Simulation summary

* Pb2TmSbO6 [R-3], holes: HSE thermopower at 900 K for a doping level of 1e+18 cm⁻³ 763 μV/K, thermopower at 900 K for a doping level of 1e+19 cm⁻³ 564 μV/K, thermopower at 900 K for a doping level of 1e+20 cm⁻³ 367 μV/K, thermopower at 900 K for a doping level of 1e+21 cm⁻³ 180 μV/K
* Bi2IrO6 [Pc]: r²SCAN total magnetic moment per atom 0.00 μB/atom
* TiGeTe4 [#36], holes in the valence band: r2SCAN with spin–orbit coupling (remark: The undoped crystal's own electrons and holes change the coefficient by 10 μV/K or more up to 10¹⁸ per cm³ at 300 K, up to 10¹⁹ at 600 K and up to 10²⁰ at 900 K, and the second set's often at heavier doping and lower temperature too. Those values hang on the gap, and on giving electrons and holes the same relaxation time. r2SCAN usually makes a gap too narrow. HSE06 gives these bands a gap of 0.61 eV) thermopower at 900 K for a doping level of 1e+18 cm⁻³ 54 μV/K, thermopower at 900 K for a doping level of 1e+19 cm⁻³ 86 μV/K, thermopower at 900 K for a doping level of 1e+20 cm⁻³ 205 μV/K, thermopower at 900 K for a doping level of 1e+21 cm⁻³ 102 μV/K
* SrCa3Mn2O8 [#99]: r2SCAN+U and HSE06 maximum longitudinal piezoelectric modulus e 0.26 C m⁻², maximum longitudinal piezoelectric strain constant 1.2 pC/N, max. shear d coefficient 3.4 pC/N, absolute value of the hydrostatic piezoelectric modulus d_h 0.8 pC/N, longitudinal piezoelectric g constant maximised over direction 7.1 mV m/N, largest squared thickness coupling factor 0.2 %
* chalcopyrite magnesium germanium diphosphide: r²SCAN rms vibrational amplitude of magnesium along a single axis at T = 298 K 0.108 Å, rms vibrational amplitude of germanium along a single axis at T = 298 K 0.086 Å, rms vibrational amplitude of phosphorus along a single axis at T = 298 K 0.092 Å
* NaSCN·2H2O [C2/c], electrons: r2SCAN with spin–orbit coupling thermopower at 600 K for a doping level of 1e+18 cm⁻³ -602 μV/K, thermopower at 600 K for a doping level of 1e+19 cm⁻³ -406 μV/K, thermopower at 600 K for a doping level of 1e+20 cm⁻³ -231 μV/K, thermopower at 600 K for a doping level of 1e+21 cm⁻³ -108 μV/K
* SrRh4As2 [#136]: r²SCAN plasma frequency 3.9 eV, RMS Fermi speed 0.43 ×10⁶ m/s, N(E_F) for both spins 0.52 per eV per atom, electron-phonon coupling parameter λ_ep 0.34, transport electron-phonon coupling constant 0.32, phonon energy ħω where cumulative λ_tr(ω) reaches λ_tr/2 16 meV
* SrMg5P4 [#164]: r²SCAN frequency of the strongest IR mode 317 cm⁻¹, infrared intensity I_IR of the strongest IR-active phonon 2069 km/mol, total IR intensity 5922 km/mol, frequency of the highest polar LO mode 400 cm⁻¹